Relaxed structures from a DFT study of AlCl3 adsorbed on Al-terminated γ-TiAl(110) precovered with 8.8 CH3 per nm²

They can include metastable forms and reference structures, such as a clean host or a free molecule. Learned potentials proposed many of the starting structures, and made any amorphous part.

A slab (Al49C12Cl3H36Ti36), relaxed in rev-vdW-DF2 with the first 48 atoms held:
136
Lattice="12.1905 0 0 -4.0635 11.2331 0 0 0 27.5" pbc="T T F"
Al 0 1.404 6
Al 4.064 1.404 6
Al 8.127 1.404 6
Al 0 4.212 6
Al 4.064 4.212 6
Al 8.127 4.212 6
Al 0 7.021 6
Al 4.064 7.021 6
Al 8.127 7.021 6
Al 0 9.829 6
Al 4.064 9.829 6
Al 8.127 9.829 6
Ti 2.032 0 7.404
Ti 6.095 0 7.404
Ti 10.159 0 7.404
Ti 2.032 2.808 7.404
Ti 6.095 2.808 7.404
Ti 10.159 2.808 7.404
Ti -2.032 5.617 7.404
Ti 2.032 5.617 7.404
Ti 6.095 5.617 7.404
Ti -2.032 8.425 7.404
Ti 2.032 8.425 7.404
Ti 6.095 8.425 7.404
Al 0 1.404 8.808
Al 4.064 1.404 8.808
Al 8.127 1.404 8.808
Al 0 4.212 8.808
Al 4.064 4.212 8.808
Al 8.127 4.212 8.808
Al 0 7.021 8.808
Al 4.064 7.021 8.808
Al 8.127 7.021 8.808
Al 0 9.829 8.808
Al 4.064 9.829 8.808
Al 8.127 9.829 8.808
Ti 2.032 0 10.212
Ti 6.095 0 10.212
Ti 10.159 0 10.212
Ti 2.032 2.808 10.212
Ti 6.095 2.808 10.212
Ti 10.159 2.808 10.212
Ti -2.032 5.617 10.212
Ti 2.032 5.617 10.212
Ti 6.095 5.617 10.212
Ti -2.032 8.425 10.212
Ti 2.032 8.425 10.212
Ti 6.095 8.425 10.212
Al 0.01 1.398 11.574
Al 4.028 1.368 11.607
Al 0.038 4.233 11.6
Al 4.045 4.23 11.6
Al 0.014 7.028 11.649
Al 4.065 7.014 11.6
Al -0.021 9.826 11.628
Al 8.123 9.795 11.561
Al 8.127 1.433 11.726
Al 8.157 4.181 11.713
Al 8.122 6.984 11.702
Al 4.078 9.869 11.676
Ti 10.259 0.023 13
Ti 2.001 2.776 12.99
Ti 5.937 2.785 12.979
Ti 10.368 2.808 13.041
Ti -1.956 5.608 13.039
Ti 6.039 5.59 13.042
Ti 2.027 8.419 12.97
Ti 6.07 8.409 13.031
Ti -2.052 8.457 12.961
Ti -2.106 11.224 12.968
Ti 1.944 11.213 13.02
Ti 2.042 5.593 13.149
Al 8.064 9.807 14.215
Al 3.886 7.069 14.289
Al 4.021 4.128 14.403
Al 0.142 4.183 14.43
Al 3.926 1.373 14.538
Al 3.938 9.865 14.517
H 7.155 3.123 14.592
H 7.422 4.824 14.566
Al 0.02 7.022 14.599
H 9.392 0.485 14.725
Al 0.109 1.357 14.732
H 9.284 2.287 14.658
C 6.57 4.089 14.697
C 10.037 1.429 14.768
H -1.376 9.025 14.817
C -2.146 9.86 14.845
H -1.552 10.851 14.821
Al 8.941 7.04 14.899
C 5.793 7.08 15.001
H 6.394 8.045 15.024
H 6.505 6.252 15.133
Al 1.179 9.729 15.153
Al 6.544 1.002 15.281
Al 9.754 4.515 15.314
H 10.249 1.457 15.847
H 6.285 4.142 15.755
Al 2.196 5.519 15.915
H -2.438 9.857 15.913
H 5.333 7.111 16.012
C 3.51 1.307 16.52
C 4.534 9.956 16.465
C -0.476 7.193 16.574
C 0.113 0.84 16.69
H 2.709 2.038 16.687
Cl 4.096 4.301 16.717
H -1.092 8.085 16.75
H 5.253 9.15 16.679
H 5.035 10.904 16.708
H 3.138 0.32 16.815
C 8.298 7.405 16.774
H 7.582 11.197 16.845
H -1.071 6.321 16.876
H 7.716 8.337 16.878
Cl 0.705 4.209 16.972
H 1.104 0.588 17.085
C 7.086 1.637 17.064
H 8.151 1.9 17.089
C 0.928 9.889 17.124
H 4.335 1.567 17.196
C 9.466 4.112 17.227
H 7.673 6.589 17.17
Cl 2.92 7.125 17.231
H 3.696 9.835 17.165
H -0.278 1.65 17.326
H 0.367 7.256 17.27
H 6.513 2.522 17.382
H 9.17 7.488 17.44
H -0.121 9.779 17.429
H 9.88 3.143 17.543
H 8.4 4.134 17.497
H 1.269 10.857 17.507
H 1.503 9.098 17.618
H 6.937 0.849 17.816
H 9.971 4.885 17.827

A slab (Al49C12Cl3H36Ti36), relaxed in rev-vdW-DF2 with the first 48 atoms held:
136
Lattice="12.1905 0 0 -4.0635 11.2331 0 0 0 27.5" pbc="T T F"
Al 0 1.404 6
Al 4.064 1.404 6
Al 8.127 1.404 6
Al 0 4.212 6
Al 4.064 4.212 6
Al 8.127 4.212 6
Al 0 7.021 6
Al 4.064 7.021 6
Al 8.127 7.021 6
Al 0 9.829 6
Al 4.064 9.829 6
Al 8.127 9.829 6
Ti 2.032 0 7.404
Ti 6.095 0 7.404
Ti 10.159 0 7.404
Ti 2.032 2.808 7.404
Ti 6.095 2.808 7.404
Ti 10.159 2.808 7.404
Ti -2.032 5.617 7.404
Ti 2.032 5.617 7.404
Ti 6.095 5.617 7.404
Ti -2.032 8.425 7.404
Ti 2.032 8.425 7.404
Ti 6.095 8.425 7.404
Al 0 1.404 8.808
Al 4.064 1.404 8.808
Al 8.127 1.404 8.808
Al 0 4.212 8.808
Al 4.064 4.212 8.808
Al 8.127 4.212 8.808
Al 0 7.021 8.808
Al 4.064 7.021 8.808
Al 8.127 7.021 8.808
Al 0 9.829 8.808
Al 4.064 9.829 8.808
Al 8.127 9.829 8.808
Ti 2.032 0 10.212
Ti 6.095 0 10.212
Ti 10.159 0 10.212
Ti 2.032 2.808 10.212
Ti 6.095 2.808 10.212
Ti 10.159 2.808 10.212
Ti -2.032 5.617 10.212
Ti 2.032 5.617 10.212
Ti 6.095 5.617 10.212
Ti -2.032 8.425 10.212
Ti 2.032 8.425 10.212
Ti 6.095 8.425 10.212
Al -0.009 1.402 11.554
Al 8.152 1.398 11.646
Al -0.023 4.234 11.616
Al 8.135 4.194 11.631
Al 4.078 6.988 11.611
Al 8.121 7.033 11.587
Al 4.099 9.803 11.614
Al 8.101 9.841 11.643
Al 4.078 1.43 11.679
Al 4.064 4.202 11.667
Al -0.014 7.033 11.654
Al 0.001 9.834 11.68
Ti 2.065 8.437 12.942
Ti 2.037 0.005 12.972
Ti 1.973 2.858 12.961
Ti 6.18 5.585 12.981
Ti 10.135 5.63 12.969
Ti -2.085 8.443 12.981
Ti 2.113 11.223 13.019
Ti 6.119 2.788 13.095
Ti 10.158 2.788 13.056
Ti 1.971 5.613 13.056
Ti 6.092 8.39 13.121
Ti 6.077 11.209 13.083
Al 0.093 1.42 14.135
H 5.222 4.152 14.325
Al 3.991 6.899 14.312
Al 8.085 7.029 14.288
Al 4.013 9.729 14.432
Al -0.101 4.25 14.502
Al 0.231 9.798 14.53
Al 8.332 4.246 14.563
Al 8.176 9.854 14.559
Al 7.875 1.332 14.655
C 2.038 1.418 14.844
H 2.749 2.294 14.783
H -1.433 6.13 14.822
C -2.105 7.066 14.848
H -1.419 7.97 14.82
H 2.65 0.456 14.854
H 9.888 0.4 15.045
C 10.483 1.386 14.99
H 9.834 2.352 14.988
C 5.292 3.353 15.135
Al 5.236 1.228 15.232
Al 1.282 7.172 15.151
Al 2.4 4.625 15.393
H 4.286 3.465 15.578
Al 6.011 8.124 15.835
H 1.722 1.47 15.9
H 5.984 3.674 15.925
H -2.403 7.069 15.914
H 10.814 1.431 16.044
C -0.512 9.738 16.419
C -0.386 3.979 16.504
C 8.25 10.481 16.502
H 0.484 0.28 16.633
H 10.729 3.798 16.622
C 8.347 4.514 16.562
Cl 4.569 6.417 16.585
H -1.082 8.822 16.623
H -1.19 10.576 16.61
C 7.812 1.397 16.675
H 8.986 5.372 16.812
Cl 4.618 9.639 16.838
H 0.143 3.122 16.947
H 7.361 4.732 17.002
H 7.267 10.44 16.994
H 7.33 0.501 17.084
H 8.823 1.428 17.11
H 7.271 2.265 17.065
H 8.765 3.648 17.087
H -0.143 4.859 17.119
C 1.211 7.256 17.139
H -3.261 9.838 17.076
C 4.74 1.24 17.164
H 0.296 9.789 17.158
H 3.66 1.173 17.345
C 2.642 3.95 17.255
H 2.341 2.898 17.356
Cl 7.487 7.592 17.361
H 0.185 7.232 17.535
H 1.676 8.203 17.454
H 5.102 2.165 17.635
H 3.674 4.036 17.618
H 1.78 6.45 17.617
H 5.211 0.394 17.682
H 2.003 4.525 17.94

A slab (Al49C12Cl3H36Ti36), relaxed in rev-vdW-DF2 with the first 48 atoms held:
136
Lattice="12.1905 0 0 -4.0635 11.2331 0 0 0 27.5" pbc="T T F"
Al 0 1.404 6
Al 4.064 1.404 6
Al 8.127 1.404 6
Al 0 4.212 6
Al 4.064 4.212 6
Al 8.127 4.212 6
Al 0 7.021 6
Al 4.064 7.021 6
Al 8.127 7.021 6
Al 0 9.829 6
Al 4.064 9.829 6
Al 8.127 9.829 6
Ti 2.032 0 7.404
Ti 6.095 0 7.404
Ti 10.159 0 7.404
Ti 2.032 2.808 7.404
Ti 6.095 2.808 7.404
Ti 10.159 2.808 7.404
Ti -2.032 5.617 7.404
Ti 2.032 5.617 7.404
Ti 6.095 5.617 7.404
Ti -2.032 8.425 7.404
Ti 2.032 8.425 7.404
Ti 6.095 8.425 7.404
Al 0 1.404 8.808
Al 4.064 1.404 8.808
Al 8.127 1.404 8.808
Al 0 4.212 8.808
Al 4.064 4.212 8.808
Al 8.127 4.212 8.808
Al 0 7.021 8.808
Al 4.064 7.021 8.808
Al 8.127 7.021 8.808
Al 0 9.829 8.808
Al 4.064 9.829 8.808
Al 8.127 9.829 8.808
Ti 2.032 0 10.212
Ti 6.095 0 10.212
Ti 10.159 0 10.212
Ti 2.032 2.808 10.212
Ti 6.095 2.808 10.212
Ti 10.159 2.808 10.212
Ti -2.032 5.617 10.212
Ti 2.032 5.617 10.212
Ti 6.095 5.617 10.212
Ti -2.032 8.425 10.212
Ti 2.032 8.425 10.212
Ti 6.095 8.425 10.212
Al -0.01 1.395 11.63
Al 8.128 1.413 11.594
Al 0.001 4.21 11.586
Al 4.074 4.183 11.565
Al 8.139 4.239 11.612
Al 8.131 7.048 11.62
Al 0.007 7.058 11.637
Al 4.067 9.792 11.605
Al 8.127 9.832 11.585
Al 4.057 1.417 11.683
Al 4.046 6.944 11.65
Al 0.006 9.863 11.692
Ti 10.13 2.812 12.947
Ti -2.031 5.733 12.94
Ti 6.048 11.202 12.924
Ti 6.178 0.024 13.004
Ti 6.195 2.822 13.022
Ti 6.146 5.575 13.02
Ti 6.06 8.33 12.965
Ti 2.07 8.382 12.988
Ti 1.967 0.035 13.072
Ti 1.944 5.532 13.1
Ti -2.055 8.521 13.065
Ti 1.903 2.782 13.169
Al 4.105 4.151 14.109
Al -0.27 4.217 14.237
Al 7.908 9.844 14.259
Al 4.165 1.371 14.533
Al 4.112 9.788 14.54
Al 8.333 1.427 14.607
Al 3.955 6.933 14.575
Al 8.175 7.041 14.566
Al 0.02 7.07 14.588
Al 11.623 1.373 14.721
H 6.676 3.324 14.948
C 5.977 4.226 14.946
H 6.611 5.191 14.94
Al 9.158 4.256 14.985
H -1.625 8.986 15.007
Al 1.114 9.814 15.047
C -2.329 9.89 14.984
H -1.684 10.846 15
H 1.966 3.102 15.424
C 1.4 4.063 15.355
H 2.054 4.909 15.625
H 5.657 4.236 16.008
H -2.676 9.885 16.036
H 0.707 3.988 16.225
C 3.963 6.534 16.549
C 8.001 7.433 16.541
C 4.696 9.645 16.463
C 7.818 1.424 16.554
C 4.049 1.748 16.631
H 3.679 2.781 16.591
C -0.163 6.741 16.569
H 5.32 8.753 16.597
C -0.177 1.286 16.678
H 7.504 8.398 16.734
H 5.313 10.524 16.695
H 7.19 0.549 16.769
H 3.597 5.528 16.817
H -0.664 5.785 16.781
H 0.897 1.205 16.907
H 5.1 1.609 16.911
H 7.262 2.325 16.85
H 3.337 1.005 17.01
C 9.05 4.349 16.955
H 4.974 6.621 16.978
H 8.995 7.463 17.017
C 0.824 9.824 17.002
H 11.514 0.403 17.113
H 0.825 6.711 17.056
H 7.406 6.665 17.059
H 3.314 7.252 17.076
H -0.757 7.525 17.062
H 8.701 1.361 17.209
H -0.552 2.166 17.227
H 3.87 9.598 17.189
H 9.536 5.268 17.307
H -0.23 9.851 17.32
H 9.594 3.488 17.376
H 8.033 4.329 17.371
H 1.266 8.91 17.426
H 1.33 10.678 17.474
Al 3.997 2.527 18.744
Cl 5.615 3.926 18.712
Cl 2.094 3.481 18.857
Cl 4.265 0.827 19.963

A slab (Al49C12Cl3H36Ti36), relaxed in rev-vdW-DF2 with the first 48 atoms held:
136
Lattice="12.1905 0 0 -4.0635 11.2331 0 0 0 27.5" pbc="T T F"
Al 0 1.404 6
Al 4.064 1.404 6
Al 8.127 1.404 6
Al 0 4.212 6
Al 4.064 4.212 6
Al 8.127 4.212 6
Al 0 7.021 6
Al 4.064 7.021 6
Al 8.127 7.021 6
Al 0 9.829 6
Al 4.064 9.829 6
Al 8.127 9.829 6
Ti 2.032 0 7.404
Ti 6.095 0 7.404
Ti 10.159 0 7.404
Ti 2.032 2.808 7.404
Ti 6.095 2.808 7.404
Ti 10.159 2.808 7.404
Ti -2.032 5.617 7.404
Ti 2.032 5.617 7.404
Ti 6.095 5.617 7.404
Ti -2.032 8.425 7.404
Ti 2.032 8.425 7.404
Ti 6.095 8.425 7.404
Al 0 1.404 8.808
Al 4.064 1.404 8.808
Al 8.127 1.404 8.808
Al 0 4.212 8.808
Al 4.064 4.212 8.808
Al 8.127 4.212 8.808
Al 0 7.021 8.808
Al 4.064 7.021 8.808
Al 8.127 7.021 8.808
Al 0 9.829 8.808
Al 4.064 9.829 8.808
Al 8.127 9.829 8.808
Ti 2.032 0 10.212
Ti 6.095 0 10.212
Ti 10.159 0 10.212
Ti 2.032 2.808 10.212
Ti 6.095 2.808 10.212
Ti 10.159 2.808 10.212
Ti -2.032 5.617 10.212
Ti 2.032 5.617 10.212
Ti 6.095 5.617 10.212
Ti -2.032 8.425 10.212
Ti 2.032 8.425 10.212
Ti 6.095 8.425 10.212
Al 4.074 1.434 11.623
Al 8.136 1.442 11.619
Al 0.001 4.166 11.604
Al 4.063 4.212 11.583
Al 0.003 7.028 11.588
Al 4.048 7.012 11.631
Al 4.058 9.83 11.589
Al 8.138 9.802 11.561
Al 0.02 9.861 11.61
Al -0.019 1.323 11.655
Al 8.136 4.246 11.692
Al 8.116 7.041 11.713
Ti 1.977 5.576 12.918
Ti 1.997 8.427 12.946
Ti 6.113 0.131 12.959
Ti 1.998 2.705 12.968
Ti 10.189 2.75 13.004
Ti -1.935 5.632 12.994
Ti -1.919 8.445 13.01
Ti -1.965 11.195 13.022
Ti 6.089 2.902 13.08
Ti 6.02 5.646 13.051
Ti 5.995 11.148 13.113
Ti 5.941 8.413 13.168
Al 8.17 9.766 14.103
Al 3.842 4.227 14.252
Al 3.779 9.831 14.253
Al 0.038 4.159 14.547
Al 8.263 6.997 14.542
Al -0.098 1.302 14.582
Al 4.105 1.435 14.578
Al 8.12 1.458 14.569
Al 0.201 7.036 14.605
Al 3.454 6.984 14.724
H -1.457 8.914 14.94
C -2.15 9.821 14.938
H -1.515 10.785 14.946
H 6.507 3.417 15.007
Al 9.215 4.201 15.031
C 5.791 4.315 14.979
H 6.424 5.277 14.994
Al 1.009 9.871 14.971
C 5.465 9.638 15.35
H 6.038 8.682 15.422
H 6.125 10.479 15.623
H 5.443 4.309 16.031
H -2.494 9.816 15.988
H 4.775 9.556 16.227
C -0.033 0.842 16.547
C 3.939 1.876 16.541
C 0.604 3.993 16.474
C 8.062 7.445 16.516
H 1.233 3.103 16.606
C -0.284 7.035 16.56
H 7.384 0.305 16.736
C 8.059 1.165 16.666
H 3.432 2.841 16.711
H 1.212 4.873 16.726
C 3.884 6.85 16.668
H 7.676 8.455 16.728
H 9.133 0.983 16.816
H -0.897 6.155 16.793
H -0.856 7.927 16.849
H 7.748 11.055 16.792
H 0.997 0.927 16.931
H 4.964 6.881 16.884
C 0.86 10.003 16.939
H 4.926 1.929 17.03
H 7.665 2.117 17.034
C 8.911 4.301 16.982
H 7.385 6.739 17.023
H 9.048 7.367 16.999
H 3.351 1.119 17.082
H 11.536 1.532 17.139
H 3.49 5.902 17.072
H -0.231 3.929 17.19
H 0.613 6.996 17.198
H 3.415 7.664 17.245
H 7.855 4.284 17.3
H -0.171 9.976 17.323
H 1.305 10.938 17.305
H 9.345 5.233 17.372
H 1.405 9.165 17.4
H 9.431 3.471 17.485
Cl 4.345 9.829 18.847
Al 8.175 0.723 18.858
Cl 6.316 1.439 19.584
Cl 9.896 1.745 19.564

A slab (Al49C12Cl3H36Ti36), relaxed in rev-vdW-DF2 with the first 48 atoms held:
136
Lattice="12.1905 0 0 -4.0635 11.2331 0 0 0 27.5" pbc="T T F"
Al 0 1.404 6
Al 4.064 1.404 6
Al 8.127 1.404 6
Al 0 4.212 6
Al 4.064 4.212 6
Al 8.127 4.212 6
Al 0 7.021 6
Al 4.064 7.021 6
Al 8.127 7.021 6
Al 0 9.829 6
Al 4.064 9.829 6
Al 8.127 9.829 6
Ti 2.032 0 7.404
Ti 6.095 0 7.404
Ti 10.159 0 7.404
Ti 2.032 2.808 7.404
Ti 6.095 2.808 7.404
Ti 10.159 2.808 7.404
Ti -2.032 5.617 7.404
Ti 2.032 5.617 7.404
Ti 6.095 5.617 7.404
Ti -2.032 8.425 7.404
Ti 2.032 8.425 7.404
Ti 6.095 8.425 7.404
Al 0 1.404 8.808
Al 4.064 1.404 8.808
Al 8.127 1.404 8.808
Al 0 4.212 8.808
Al 4.064 4.212 8.808
Al 8.127 4.212 8.808
Al 0 7.021 8.808
Al 4.064 7.021 8.808
Al 8.127 7.021 8.808
Al 0 9.829 8.808
Al 4.064 9.829 8.808
Al 8.127 9.829 8.808
Ti 2.032 0 10.212
Ti 6.095 0 10.212
Ti 10.159 0 10.212
Ti 2.032 2.808 10.212
Ti 6.095 2.808 10.212
Ti 10.159 2.808 10.212
Ti -2.032 5.617 10.212
Ti 2.032 5.617 10.212
Ti 6.095 5.617 10.212
Ti -2.032 8.425 10.212
Ti 2.032 8.425 10.212
Ti 6.095 8.425 10.212
Al -0.015 1.369 11.606
Al 8.143 1.458 11.612
Al 0.014 4.204 11.599
Al 4.062 4.178 11.578
Al 4.056 6.979 11.6
Al 0.008 7.08 11.643
Al 4.083 9.829 11.591
Al 8.113 9.804 11.568
Al 4.068 1.381 11.667
Al 8.133 4.235 11.674
Al 8.116 6.999 11.655
Al 0.014 9.853 11.688
Ti 10.126 0 12.941
Ti 2.014 5.6 12.924
Ti 6.225 0.069 13.002
Ti 1.975 2.703 12.969
Ti 10.214 2.827 13
Ti -1.947 5.668 12.972
Ti 6.03 8.325 12.964
Ti -2.087 8.458 13.016
Ti 2.123 8.456 12.975
Ti -2.117 11.189 13.035
Ti 6.088 2.828 13.06
Ti 6.011 5.562 13.051
Al 3.861 4.157 14.246
Al 7.917 9.786 14.23
Al 4.083 1.359 14.537
Al 8.137 6.992 14.525
Al 0.234 7.094 14.541
Al -0.282 1.343 14.648
Al 8.277 1.459 14.598
Al 0.054 4.188 14.561
Al 3.792 6.961 14.639
Al 4.126 9.818 14.564
C -2.306 9.813 14.932
H 6.516 3.304 14.975
C 5.812 4.209 14.969
Al 9.265 4.248 15.036
H 6.451 5.166 14.986
H -1.614 8.912 14.956
H -1.656 10.765 14.954
Al 1.186 9.857 15.056
H 5.477 4.192 16.026
H -2.662 9.815 15.981
C 3.853 1.79 16.497
C 0.589 4.06 16.495
C -0.345 7.082 16.47
C 7.921 7.481 16.481
C 4.692 9.646 16.487
C -0.146 0.891 16.6
H 1.195 3.156 16.646
C 3.855 6.514 16.596
H 7.416 8.451 16.627
H 5.241 8.705 16.623
C 7.946 1.451 16.686
H 3.333 2.748 16.659
H -0.963 6.199 16.668
H 5.388 10.461 16.735
H 7.268 0.603 16.822
H 7.511 2.443 16.844
H 1.209 4.928 16.758
H 3.41 5.524 16.799
H -0.923 7.969 16.759
H 7.565 11.124 16.818
H 0.892 0.907 16.969
H 3.252 1.022 17.008
H 8.977 1.308 17.04
H 4.821 1.854 17.018
C 9.003 4.468 16.973
H 4.876 6.512 17.011
H 7.308 6.734 17.01
H 8.899 7.53 16.985
C 0.84 9.977 16.99
H 0.538 7.027 17.126
H 11.473 1.607 17.212
H -0.26 4.017 17.195
H 3.268 7.249 17.171
H 3.87 9.658 17.219
H 7.962 4.485 17.325
H 9.462 5.413 17.296
H -0.228 9.982 17.254
H 1.28 10.89 17.411
H 9.526 3.659 17.505
H 1.306 9.121 17.502
Al 7.749 1.601 18.976
Cl 6.28 3.142 19.164
Cl 9.714 2.079 19.633
Cl 3.032 10.933 19.644

A slab (Al48C12H36Ti36), relaxed in rev-vdW-DF2 with the first 48 atoms held:
132
Lattice="12.1905 0 0 -4.0635 11.2331 0 0 0 27.5" pbc="T T F"
Al 0 1.404 6
Al 4.064 1.404 6
Al 8.127 1.404 6
Al 0 4.212 6
Al 4.064 4.212 6
Al 8.127 4.212 6
Al 0 7.021 6
Al 4.064 7.021 6
Al 8.127 7.021 6
Al 0 9.829 6
Al 4.064 9.829 6
Al 8.127 9.829 6
Ti 2.032 0 7.404
Ti 6.095 0 7.404
Ti 10.159 0 7.404
Ti 2.032 2.808 7.404
Ti 6.095 2.808 7.404
Ti 10.159 2.808 7.404
Ti -2.032 5.617 7.404
Ti 2.032 5.617 7.404
Ti 6.095 5.617 7.404
Ti -2.032 8.425 7.404
Ti 2.032 8.425 7.404
Ti 6.095 8.425 7.404
Al 0 1.404 8.808
Al 4.064 1.404 8.808
Al 8.127 1.404 8.808
Al 0 4.212 8.808
Al 4.064 4.212 8.808
Al 8.127 4.212 8.808
Al 0 7.021 8.808
Al 4.064 7.021 8.808
Al 8.127 7.021 8.808
Al 0 9.829 8.808
Al 4.064 9.829 8.808
Al 8.127 9.829 8.808
Ti 2.032 0 10.212
Ti 6.095 0 10.212
Ti 10.159 0 10.212
Ti 2.032 2.808 10.212
Ti 6.095 2.808 10.212
Ti 10.159 2.808 10.212
Ti -2.032 5.617 10.212
Ti 2.032 5.617 10.212
Ti 6.095 5.617 10.212
Ti -2.032 8.425 10.212
Ti 2.032 8.425 10.212
Ti 6.095 8.425 10.212
Al 0.017 1.372 11.602
Al 4.043 1.383 11.59
Al 0.013 4.189 11.568
Al 4.065 4.228 11.566
Al 0.003 7.021 11.606
Al 4.065 7.032 11.583
Al -0.013 9.836 11.609
Al 8.143 9.793 11.594
Al 8.121 1.432 11.738
Al 8.132 7.007 11.746
Al 4.063 9.874 11.677
Al 8.128 4.196 11.757
Ti 2.027 5.584 12.95
Ti 5.982 0.019 13.034
Ti 10.258 0.005 13.05
Ti 2.039 2.741 12.973
Ti 5.936 2.809 12.984
Ti 10.302 2.761 13.037
Ti -1.933 5.602 13.038
Ti 1.986 8.41 12.957
Ti -1.957 8.463 13.036
Ti -2.032 11.205 13.042
Ti 6.012 5.646 13.08
Ti 6.02 8.429 13.058
Al 0.145 4.163 14.241
Al 8.086 9.8 14.239
Al 3.912 4.223 14.272
Al 3.786 7.011 14.287
Al 3.799 9.822 14.549
Al 3.946 1.432 14.615
Al 0.157 1.401 14.735
H 9.305 2.232 14.742
Al 0.155 6.932 14.655
H 9.461 0.425 14.846
C 10.079 1.39 14.837
H 6.902 4.86 14.841
H 6.532 3.163 14.892
C 6.01 4.172 14.889
Al 8.915 6.985 14.854
C -2.159 9.843 14.947
H -1.541 10.83 14.936
H -1.427 8.962 14.958
Al 0.977 9.795 15.042
C 5.698 7.198 15.075
H 6.212 8.205 15.119
Al 6.672 1.005 15.238
Al 9.827 4.5 15.309
H 6.489 6.465 15.287
H 10.341 1.453 15.904
H 5.678 4.245 15.943
H 5.154 7.213 16.045
H -2.482 9.852 16.005
C 4.3 9.67 16.529
C 3.772 1.89 16.596
C 0.287 6.609 16.649
C 0.354 1.127 16.723
H 2.925 2.587 16.7
H 5.394 9.71 16.66
C 8.437 7.386 16.768
H 0.167 5.537 16.878
H 7.845 8.305 16.917
H 3.941 8.713 16.945
H 1.364 0.791 16.991
H 4.655 2.375 17.041
H 1.296 6.892 16.991
C 0.699 9.789 17.016
H 11.832 0.37 17.1
C 7.196 1.611 17.052
H 3.545 1.012 17.221
H 8.275 1.494 17.23
H 6.94 2.662 17.248
C 9.69 4.101 17.241
H 3.867 10.455 17.161
H 0.171 2.058 17.288
H 7.902 6.566 17.273
H -0.442 7.16 17.264
H 9.392 7.519 17.307
H -0.335 9.556 17.315
H 10.117 3.127 17.526
H 1.351 9.029 17.471
H 0.958 10.759 17.46
H 8.651 4.128 17.601
H 6.672 1.002 17.806
H 10.245 4.881 17.786
